First-principles data

We ran PBEsol ΔSCF on HSE06 geometries on a Si atom (bonded to 1 O at 1.65 Å and 3 N at 1.75 to 1.80 Å; 3.9 Å into the amorphous Si2N2O from the interface) in a stack of Si2N2O on (001) silicon (remark: atoms' shifts narrowly missed their lab check; one small model of the interface; the frozen core made Si's shifts 12% too large in test molecules; includes this model's interface dipole) and found that its core-level Si 2p binding-energy shift (relative to the mean line inside the Si) is 3.24 eV, its initial-state part of the Si 2p shift (relative to the mean line inside the Si) is 1.72 eV and its final-state (screening) part of the Si 2p shift (relative to the mean line inside the Si) is 1.52 eV.

When NiO(100), bare before modification, with each of 0.7 O per nm² replaced by 2 Cl (1.38 nm² supercell) is calculated with r2SCAN+rVV10, the highest occupied level of the slab (relative to vacuum) is -5.34 eV and the lowest unoccupied level of the slab (relative to vacuum) is -3.87 eV.

We ran HSE06 ΔSCF on r2SCAN+rVV10 geometries on a surface Ga atom (bonded to 4 O, and to N of the adsorbate; 1.1 Å below the adsorbate-free surface's top heavy atom) beside the adsorbed product of the step O-In(NMe2)2* + H2O → O-In(NMe2)(OH)* + HNMe2 (earlier: In(NMe2)3 monomer binds at O-H and loses NMe2 as HNMe2) on amorphous InGaZnO4 surface with OH at an areal density of 6.9 nm⁻² (surface coverage 0.86 nm⁻²) (remark: its lab check passed, but had no case like this; one small patch, and a learned potential made the glass; the surface is metastable, as it has a lower form; the product may have lower forms) and found that its core-level Ga 2p3/2 binding-energy shift (relative to the substrate's own line) is 0.16 eV.

When Ga-doped wurtzite Al0.67Sc0.33N with Ga on 8.33% of cation sites ((0001) film, εxx = εyy = -1%, single SQS cell (Al28Sc16Ga4N48)) is calculated with r²SCAN (remark: the same calculation in r2SCAN+rVV10 missed its lab check), the electromechanical coupling kt² is 13.1 %.

We ran HSE on C at the O position adjacent to interstitial H in monoclinic ZrO2 (P21/c) (charge 0, spin 1/2, on the O site with 3 Zr at a mean 2.09 Å, about C1 symmetry, nucleus: O with 4 Zr at 2.14 to 2.27 Å, 2.63 Å from the atom with the most spin) (remark: this charge is never the stable one) and found that its net p spin on the atom (in its PAW sphere) is 0.019 electrons.

We ran r2SCAN+rVV10 on an O atom (in a molecule with no bond to the surface; bonded to H and C; accepting an H bond from O, donating an H bond to O) of intact adsorbed 2,2,6,6-tetramethyl-3,5-heptanedione (enol) on α-cristobalite SiO2(101) with 4.9 single silanols per nm² (coverage 0.61 per nm²) and found that its bond length O-H is 1.03 Å, its bond length O-C is 1.33 Å, its hydrogen-bond length from H to its acceptor (accepted from O) is 1.84 Å, its hydrogen-bond length from H to its acceptor (donated to O) is 1.50 Å and its height above the adsorbate-free surface's top heavy atom is 1.7 Å.

We ran rev-vdW-DF2 on the reaction C2H2* → 2 CH* on Rh(111) precovered with 4.0 I per nm² (1.01 nm² cell) (remark: not checked against measurements) and found that its reaction energy (each species adsorbed separately) is -0.48 eV.

We ran rev-vdW-DF2 on the reaction CHOH* → HCO* + H* on Mo(321) (remark: this method missed its lab check) and found that its activation barrier from the adsorbed reactant is 0.43 eV.

When Gd-doped wurtzite AlN with Gd on 4.17% of cation sites (zero external stress, random alloy modelled by one Al46Gd2N48 SQS, no domain walls) is calculated with HSE (remark: not checked against measurements), the elastic constant C11 is 379 GPa, the elastic constant C12 is 139 GPa, the elastic constant C13 is 113 GPa, the elastic constant C33 is 355 GPa and the elastic constant C44 is 113 GPa.

When an O atom (bonded to 1 In and 2 Ga at 1.85 to 2.23 Å) (the higher in coupling of 2 such) in amorphous In-Ga-Zn oxide (In:Ga:Zn = 1:2:1) (defect-free, quenched sample 1) is calculated with LAK on r2SCAN geometries (remark: such values missed their lab check; a learned potential made the glass), the quadrupole coupling C_Q of ¹⁷O is 4.49 MHz.

When HCl adsorbed on the mixed cobalt/silicon-terminated (100) face of CoSi already covered with 8.5 chlorine atoms per square nanometer (supercell area of 1.17 nm²) is calculated with optB88-vdW//rev-vdW-DF2 (remark: the same calculation in rev-vdW-DF2 missed its lab check on clean surfaces; the surface itself rearranges; it binds differently on the clean surface), the change in adsorption energy from the clean surface (positive if weaker) is 0.20 eV.

When an orthorhombic (Pca2_1) Hf0.5Zr0.5O2(001) ferroelectric capacitor with Rh(111) electrodes at zero bias (8 cation layers thick, ordered alloy, fcc Rh strained to match the film, abrupt interfaces, single domain, polarization relative to cubic fluorite) is calculated with PBEsol on r2SCAN+rVV10 geometries (remark: not checked against measurements; the electrode is strained by up to 5.4%), the out-of-plane electric field in the film (negative if it opposes the polarization) is 1.3 MV/cm.

When the reaction Si-CH3 + HF → Si-F + CH4 of one molecule with one Si-CH3 bond in amorphous hydrogenated silicon carbonitride (a-SiCN:H) containing 39 at.% hydrogen (Si36N22C28H54 model) (molecule alongside but not yet reacted, at one 1.86 Å bond between the attacked Si (bonded to 2 N, 2 C) and the leaving C (bonded to 3 H, 1 Si, at 110°, 111° and 112° to the bond), selected for its low transition state) is calculated with r2SCAN+rVV10 (remark: the glass is a bond-switching model), the distance from the attacked Si to the leaving C is 1.86 Å, the distance from the attacked Si to the molecule's F is 3.17 Å, the distance from the molecule's F to the transferred H is 0.96 Å and the distance from the leaving C to the transferred H is 3.84 Å.

When gaseous ReS3⁺ (singlet, cation of: rhenium trisulfide) is calculated with r2SCAN-D4//ωB97X-D3(BJ), the electronic energy of the triplet relative to the singlet is 0.08 eV.

We ran r2SCAN+rVV10 on the reaction Si-OH + H2 → Si-H + H2O of one molecule with one Si-OH bond in amorphous SiO2 with one OH group per six Si atoms (Si36O75H6 model) (at one 1.62 Å bond picked for a low transition state, with the attacked Si bonded to 4 O, and the leaving O to 1 H and 1 Si at an angle of 114° to the bond, at the transition state) (remark: the glass is a bond-switching model; the highest of 2 saddles) and found that its Bader charge of the attacked Si is 3.20 e, its Bader charge of the leaving O is -1.40 e, its Bader charge of the molecule's attacking H is -0.57 e and its Bader charge of the transferred H is 0.52 e.

We ran HSE on an O atom (bonded to 1 Si at 1.64 Å and 2 Hf at 2.15 to 2.19 Å; 2.4 Å from the defect's centre; 0.2 Å into the amorphous SiO2 from the interface) at an O vacancy (charge -1; spin moment 1 μB; 0.5 Å into the monoclinic HfO2 from the interface) in a stack of HfO2 (monoclinic, (001) orientation) on SiO2 (amorphous) (remark: one small model of the interface) and found that its intrinsic-atomic-orbital (IAO) charge of O (ground state) is -0.85 e.

We ran GGA-PBEsol on N-doped tetragonal (P42/nmc) HfO2 with N on 9.38% of anion sites and charge-compensating O vacancies on 4.69% of O sites (Hf32O55N6 cell at its equilibrium lattice parameters) (remark: the same calculation in r2SCAN+rVV10 missed its lab check; the tetragonal cell has distorted in this method) and found that its energy relative to the polar Pca21 phase is -14.6 meV per formula unit.

When gaseous C8H12O8Si (SMILES CC(=O)O[Si](OC(C)=O)(OC(C)=O)OC(C)=O) (from the crystal with space group P-421c, 2 formula units per primitive cell) is calculated with rev-vdW-DF2, the dipole moment is 0.00 D, the lowest harmonic wavenumber is 27 cm-1 and the mean Si-O bond length is 1.655 Å.

We ran harmonic transition-state theory on optB88-vdW//rev-vdW-DF2 on CH3CH(CH2)NCHCNC(CH2)CH2* + O* -> CH3CH(CH)NCHCNC(CH2)CH2* + OH* on Ni (111) (remark: the same calculation in rev-vdW-DF2 missed its lab check on barriers) and found that its log10 of the forward rate constant in s⁻¹ (200 °C, per site at unit coverages) is 1.7, its log10 of the forward rate constant in s⁻¹ (300 °C, per site at unit coverages) is 3.8, its log10 of the forward rate constant in s⁻¹ (400 °C, per site at unit coverages) is 5.2 and its log10 of the backward rate constant in s⁻¹ (300 °C, per site at unit coverages) is 3.8.

When Fe at the Zn position in wurtzite ZnO (P63mc) (isotropic average, defect density 1e20 cm-3, +1 charge state, 5 unpaired spins, electron-phonon scattering not included) is calculated with HSE06 (partly with r2SCAN force constants) + T-matrix and Boltzmann transport (remark: the same calculation in r2SCAN missed its lab check on dopants that give free carriers; the defect's scattering is probably a little low; leaves out scattering by the defect's spin or reorientation), the lattice thermal conductivity at 300 K (free paths limited by boundaries to 20 nm) is 10.4 W/(m K), the lattice thermal conductivity at 300 K (free paths limited by boundaries to 100 nm) is 20.9 W/(m K) and the lattice thermal conductivity at 300 K (free paths limited by boundaries to 1000 nm) is 36.2 W/(m K).

When the etch step (*Si)(*SiH)2SiF + H2O(g) → (*SiH)2SiF(OH) + *SiH (H2O breaking the Si-Si back bond) on Si(110):H (1 H per top Si) (cell area 1.25 nm²) is calculated with transition-state theory on HSE06-D3(BJ)//r2SCAN+rVV10 with a ωB97M-V cluster correction (remark: r2SCAN+rVV10 missed its lab check on barriers; a higher saddle may lie on the way), the log10 of the rate of crossing the barrier in s⁻¹ (from the gas at 1 Torr, per free site, 25 °C) is -16.4, the log10 of the rate of crossing the barrier in s⁻¹ (from the gas at 1 Torr, per free site, 250 °C) is -8.3, the log10 of the rate of crossing the barrier in s⁻¹ (from the gas at 1 Torr, per free site, 600 °C) is -3.9, the log10 of the rate constant of crossing the barrier in s⁻¹ (from the adsorbed state, 25 °C) is -10.4 and the log10 of the rate constant of crossing the barrier in s⁻¹ (from the adsorbed state, 250 °C) is -1.4.

We ran ωB97X-D3(BJ) on gaseous SiFClI (name: chlorofluoroiodosilyl radical) and found that its Hirshfeld spin population on the Cl atom is 0.11 and its Hirshfeld spin population on the I atom is 0.19.

When the first intermediate in the aqueous cleavage of the Ge-O bond of Ge(OH)2F-OGe(OH)3 (a cluster model of GeO2) by water (3 further explicit waters, in pure water, associative path; at this point: adduct) is calculated with ωB97M-V/SMD//B3LYP-D4, the Ge-O Wiberg bond order (bond to the leaving group) is 0.72, the intrinsic atomic orbital charge on the central Ge is 1.78 e and the intrinsic atomic orbital charge on the leaving O is -0.94 e.

When wurtzite ZnO with uncompensated vacancies on 2.08% of the O sites (stress-free, Zn48O47 cell) is calculated with LDA (remark: not checked against measurements), the static permittivity perpendicular to c (at fixed strain) is 9.43 and the static permittivity along c (at fixed strain) is 10.17.